Calculated properties

Calculations on the reaction Ru(EtCp)(dmpd)* + O* → Ru(cyclo[C(CHCH3)CHCHCHCH])(dmpd)* + OH* on Ru(0001) precovered with 5.0 O per nm² (1.59 nm² cell, dmpd: 2,4-dimethylpentadienyl) with RPBE//rev-vdW-DF2 (remark: no saddle, and the path may rise further) yield a barrier along the proposed path, relative to the separately adsorbed reactants of 1.72 eV.
Calculations on the point defect Pt_Si in beta-Si3N4 (charge -1, spin 1/2, about C1 symmetry, nucleus: Si with 4 N at 1.65 to 1.75 Å, 3.09 Å from the atom with the most spin) with r2SCAN on HSE06 geometries yield an atomic spin population (Voronoi partitioning) of 0.002 electrons.
Calculations on interstitial N in HfZrO4 (space group Pc) (polar orthorhombic phase, Hf and Zr in alternate (001) planes, charge +3, C1 symmetry, local vibrational mode: the highest of 2) with PBEsol at r2SCAN's lattice (remark: its lab check passed, but had no case like this) yield a wave number within the harmonic approximation of 1004 cm^-1.
Calculations on a Zn atom (neighbours O at 1.87, 1.90 and 2.03 Å; nearest metal In at 2.80 Å; 1.8 Å from the defect) at an O vacancy (charge +1; the missing O was bonded to 1 In and 2 Zn; nearest metals Zn at 1.8 Å, In at 2.0 Å, Zn at 2.3 Å, Zn at 3.4 Å and Zn at 3.5 Å) in amorphous oxide of In and Zn in the atomic ratio 1:1 with HSE06 on r2SCAN geometries (remark: a learned potential made the glass; this form is never the stable one in HSE06) yield a s contribution to the local spin moment in the PAW sphere of 0.028 electrons, a p-projected spin density integrated over the atomic PAW sphere of 0.046 electrons and a d contribution to the atomic spin moment inside the PAW sphere of 0.015 electrons.
Calculations on intermetallic LaNi2Sn2 (space group No. 139) (r²SCAN geometry) with HSE06 + Boltzmann transport with a constant mean free path (remark: the same calculation in r2SCAN missed its lab check) yield a 1/(e·abs(mean RH)) at 295 K of 5.82 ×10²² cm⁻³ and a μH/λ at 295 K (mean free path λ in nm) of 0.850 cm2/V·s.
With RPBE//rev-vdW-DF2, we obtain for N-covered CoSi(100) surface with Co/Si termination (atomic N adlayer) (surface cell area 1.17 nm²) (remark: not checked against measurements; the surface itself rearranges; lies above a mixture of thinner and denser layers in rev-vdW-DF2) an integral formation energy per adsorbate at 6.8 nm⁻², referred to gaseous N2 of 0.68 eV and an integral formation energy per adsorbate at 8.5 nm⁻², referred to gaseous N2 of 0.62 eV.
With r2SCAN+rVV10, we obtain for methanol adsorbed on clean Al(111) (molecularly adsorbed at 0.91 per nm²) a work function change upon adsorption of -0.82 eV.
With LAK ΔSCF on r2SCAN geometries, we obtain for an O atom (neighbours Zn at 1.87 Å (which has 4 O), Zn at 1.99 Å (5 O), In at 2.02 Å (5 O); 3.66 Å from the defect) at an O vacancy holding one H (charge -1; as H on metal; the missing O was bonded to 1 Ga and 2 Zn; nearest metals Zn at 1.8 Å, Zn at 2.5 Å, Ga at 2.7 Å, Zn at 3.4 Å and Ga at 3.8 Å) in low-density a-InGaZnO4 model with ρ = 5.53 g·cm⁻³ (remark: not checked against measurements; a learned potential made the glass; metals trap two of the electrons, and in HSE06 such forms are almost never as stable as charge +1; without the cell's charged background, about 0.2 eV higher per unit of positive charge) a ΔBE(O 1s) relative to the O mean in the defect-free film of -1.05 eV.
With r2SCAN on r2SCAN+rVV10 geometries, we obtain for a C atom (in a molecule with no bond to the surface; bonded to 2 H, C and Si) of intact adsorbed Si(nPr)Cl3 on am-SiO2 with a surface OH concentration of 4.1 per nm² (adsorbed at an areal density of 0.69/nm²) (remark: one small patch, and a learned potential made the glass; the surface is metastable, as it has a lower form) a ground-state Bader charge of C of -0.77 e, a Bader charge on core-ionised C, counting the hole's positive charge of -1.43 e and an increase in the adsorbate's Bader electron population with the core hole (an overestimate of the charge transfer) of 0.06.
With ωB97M-V without VV10//ωB97X-D3(BJ), we obtain for gaseous FeF2(CO)3 (name: tricarbonyldifluoroiron) a μ_tot of 2.31 D.
Calculations on the product complex of the gas-phase reaction Hf(CH3O)(MeCp)2(CH3) + C6H5OH → Hf(OC6H5)(MeCp)2(CH3) + CH3OH (singlet; second reactant: a molecular model of a phenolic hydroxyl; surface modeled: an oxidised carbon mask, or a resist) with PW6B95-D3(BJ)//ωB97X-D3(BJ) (remark: not checked against measurements) yield a ΔH_298 with respect to the isolated reactants of -42.7 kJ/mol.
With ωB97M-V//ωB97X-D3(BJ), we obtain for the reaction SeOCl2(g) + e⁻ → SeOCl⁻(g) + Cl(g) (remark: not checked against measurements; a ground state's spin is unsure) a thermochemical threshold at 0 K of 0.03 eV.